Calculated properties

Task: estimate the PBEsol result for the neutral Nbᵢ defect in Mo₂NbVO₁₀ (No. 99) (28-atom cell).
Answer: DOS within ~0.4 eV of EF 0.287 states/eV per atom, spin polarization near the Fermi level 15.27 %, net spin magnetic moment per cell 0.797 μ_B and largest atomic spin magnetic moment 0.450 μ_B

Task: estimate the HSE06 result for a neutral Te vacancy (site 2 of 2) in In5Te6 (C2/m) (33-atom cell).
Answer: DOS within ~0.4 eV of EF 0.248 states/eV per atom